Compound; Functional; Static dielectric constant κ
cryolite-type sodium hexafluoroferrate(III); r²SCAN+U and HSE06; 8.8